magnesium nickel oxide MgNiO2 [I41/amd, No. 141], temperature: 300 | r2SCAN+U (remark: without scattering by spins) | r2SCAN+U Boltzmann-transport lattice thermal conductivity κ_l along the highest-κ direction at room temperature: 38.87 W/m-K | κ_l,avg (300 K, isotopically pure, BTE, r²SCAN+U): 38.81 W/m-K | κ_L along a at room temperature (BTE, r2SCAN+U): 38.87 W/m-K | lattice thermal conductivity along the b axis at room temperature (BTE, r2SCAN+U): 38.87 W/m-K | c-axis lattice thermal conductivity at room temperature from the Boltzmann transport equation with r2SCAN+U: 35.42 W/m-K